Crystal  Theory  Cr-O distance (new bond in the first product) [Å]  Cr-O Mayer bond order (new bond in the first product)  Hirshfeld charge on the Cr in the first product [e]  H-Cl distance (new bond in the second product) [Å]  H-Cl Mayer bond order (new bond in the second product)
the gas-phase protolysis CrO2Cl2 + CH3OH → CrO2(CH3O)Cl + HCl  ωB97X-D3(BJ)  1.71  1.05  0.75  1.28  0.99